Calculated properties

Formula & Space group & Method & Remark & Relative energy E$_{rel}$ (reference: Pmmn structure) [meV/atom] \\
\hline
HfZrO4 & P21/c & optB86b-vdW & doubtful: it includes the strain energy of another functional's geometry & 25.46 \\
MgZnO$_2$ & P3m1 & WC & doubtful: it includes the strain energy of another functional's geometry & 3.80 \\
Ta2O5 & Cmmm & PBEsol & - & -0.020 \\